amorphous In-Ga oxide (In:Ga = 1:2), O atom (bonded to 1 In and 2 Ga at 1.84 to 2.21 Å), defect-free, quenched sample 5
functional: DFT-r2SCAN
remark: such values missed their lab check; a learned potential made the glass
¹⁷O C_Q: 6.14 MHz
EFG asymmetry parameter η: 0.36

amorphous oxide of In and Ga in the atomic ratio 2:1, O atom (bonded to 3 In and 1 Ga; 3.15 Å from the defect) at an O vacancy (charge +2; the missing O was bonded to 2 In and 2 Ga; nearest metals In at 2.1 Å, Ga at 2.2 Å, In at 2.2 Å, Ga at 2.5 Å and Ga at 3.7 Å)
functional: HSE06 on r2SCAN geometries
remark: such values missed their lab check; a learned potential made the glass
¹⁷O C_Q: 2.06 MHz

amorphous oxide of Ga and Zn in the atomic ratio 1:2, O atom (bonded to 2 Ga and 1 Zn; 3.73 Å from the defect) at interstitial H (charge +1; as a hydroxyl; nearest metals Ga at 2.3 Å, Zn at 2.4 Å, Ga at 2.4 Å, Ga at 2.6 Å and Zn at 2.7 Å)
functional: DFT-r2SCAN
remark: such values missed their lab check; a learned potential made the glass
¹⁷O C_Q: 5.76 MHz
EFG asymmetry parameter η: 0.20

amorphous oxide of In and Zn in the atomic ratio 5:1, O atom (bonded to 2 In and 1 Zn; 1.75 Å from the defect) at interstitial H (charge +1; as a hydroxyl; nearest metals Zn at 2.4 Å, In at 2.6 Å, Zn at 2.7 Å, In at 2.7 Å and In at 2.8 Å)
functional: HSE06 on r2SCAN geometries
remark: such values missed their lab check; a learned potential made the glass
¹⁷O C_Q: -3.66 MHz

amorphous oxide of Ga and Zn in the atomic ratio 2:1, O atom (bonded to 3 Ga; 3.68 Å from the defect) at interstitial H (charge +1; as a hydroxyl; nearest metals Ga at 2.5 Å, Zn at 2.6 Å, Ga at 3.2 Å, Zn at 3.3 Å and Ga at 3.3 Å)
functional: LAK on r2SCAN geometries
remark: such values missed their lab check; a learned potential made the glass; includes a lasting rearrangement of the glass
¹⁷O C_Q: 6.00 MHz

amorphous oxide of In and Ga in the atomic ratio 1:1, O atom (bonded to 1 In and 2 Ga; 3.50 Å from the defect) at interstitial H (charge +1; as a hydroxyl; nearest metals Ga at 2.4 Å, Ga at 2.7 Å, In at 2.8 Å, In at 2.8 Å and In at 2.8 Å)
functional: HSE06 on r2SCAN geometries
remark: such values missed their lab check; a learned potential made the glass
¹⁷O C_Q: 5.43 MHz

amorphous phase of In-Ga-Zn-O with 4:1:1 cation stoichiometry, O atom (bonded to 2 In and 1 Ga; 3.96 Å from the defect) at interstitial H (charge -1; as a hydroxyl; nearest metals Ga at 2.4 Å, In at 2.7 Å, In at 2.7 Å, In at 2.9 Å and In at 3.1 Å)
functional: HSE06 on r2SCAN geometries
remark: such values missed their lab check; a learned potential made the glass; metals trap two of the electrons, and in HSE06 such forms are almost never as stable as charge +1; includes a lasting rearrangement of the glass
¹⁷O C_Q: 4.78 MHz

Ga2O3 in the amorphous state, O atom (bonded to 3 Ga; 2.49 Å from the defect) at an O vacancy (charge +2; the missing O was bonded to 3 Ga; nearest metals Ga at 1.9 Å, Ga at 2.4 Å, Ga at 2.7 Å, Ga at 3.0 Å and Ga at 3.2 Å)
functional: DFT-r2SCAN
remark: such values missed their lab check; a learned potential made the glass
¹⁷O C_Q: 6.79 MHz
EFG asymmetry parameter η: 0.37

amorphous Ga-Zn oxide (Ga:Zn = 1:5), O atom (bonded to 4 Zn; 1.84 Å from the defect) at interstitial H (charge +1; as a hydroxyl; nearest metals Zn at 2.4 Å, Zn at 2.4 Å, Zn at 2.5 Å, Zn at 2.5 Å and Zn at 2.7 Å)
functional: HSE06 on r2SCAN geometries
remark: such values missed their lab check; a learned potential made the glass
¹⁷O C_Q: 2.56 MHz

amorphous In-Ga-Zn oxide (In:Ga:Zn = 3:2:1), O atom (bonded to 2 In and 1 Ga; 2.82 Å from the defect) at an O vacancy holding one H (charge +1; as H on metal; the missing O was bonded to 2 In and 2 Ga; nearest metals Ga at 1.8 Å, Ga at 2.1 Å, In at 2.5 Å, In at 2.6 Å and In at 3.6 Å)
functional: DFT-r2SCAN
remark: such values missed their lab check; a learned potential made the glass
¹⁷O C_Q: 6.14 MHz
EFG asymmetry parameter η: 0.24

amorphous oxide of In and Zn in the atomic ratio 1:5, O atom (bonded to 4 Zn at 1.93 to 2.03 Å), undefected host, quenched structure no. 6
functional: HSE06 on r2SCAN geometries
remark: such values missed their lab check; a learned potential made the glass
¹⁷O C_Q: 3.26 MHz

a-InGaZnO4 (cooling rate 3 K/ps), O atom (bonded to 2 In and 1 Ga at 1.83 to 2.07 Å), undefected host, quenched structure no. 6
functional: HSE06 on r2SCAN geometries
remark: such values missed their lab check; a learned potential made the glass
¹⁷O C_Q: 5.75 MHz

amorphous phase of In-Ga-Zn-O with 2:1:2 cation stoichiometry, O atom (bonded to 2 In and 2 Zn at 2.05 to 2.16 Å), undefected host, quenched structure no. 7
functional: DFT-r2SCAN
remark: such values missed their lab check; a learned potential made the glass; the sign means little, as η is near 1
¹⁷O C_Q: -2.37 MHz
EFG asymmetry parameter η: 0.96

amorphous In-Ga-Zn oxide (In:Ga:Zn = 1:2:1), O atom (bonded to 2 In and 2 Ga; 2.82 Å from the defect) at an O vacancy (charge 0; the missing O was bonded to 1 In and 3 Ga; nearest metals Ga at 1.4 Å, In at 2.0 Å, Ga at 2.3 Å, Ga at 2.6 Å and Ga at 3.5 Å)
functional: DFT-r2SCAN
remark: such values missed their lab check; a learned potential made the glass
¹⁷O C_Q: -3.31 MHz
EFG asymmetry parameter η: 0.88

amorphous oxide of In and Zn in the atomic ratio 1:2, O atom (bonded to 1 In and 3 Zn; 2.81 Å from the defect) at an O vacancy holding one H (charge +1; as H on metal; the missing O was bonded to 4 Zn; nearest metals Zn at 1.8 Å, Zn at 1.8 Å, Zn at 2.0 Å, Zn at 2.4 Å and Zn at 3.1 Å)
functional: HSE06 on r2SCAN geometries
remark: such values missed their lab check; a learned potential made the glass
¹⁷O C_Q: 2.88 MHz

amorphous phase of In-Ga-Zn-O with 2:1:3 cation stoichiometry, O atom (bonded to 3 In and 1 Zn; 3.88 Å from the defect) at an O vacancy (charge +2; the missing O was bonded to 2 In and 2 Zn; nearest metals Zn at 2.1 Å, In at 2.3 Å, In at 2.3 Å, Zn at 2.4 Å and Zn at 3.5 Å)
functional: HSE06 on r2SCAN geometries
remark: such values missed their lab check; a learned potential made the glass
¹⁷O C_Q: -1.82 MHz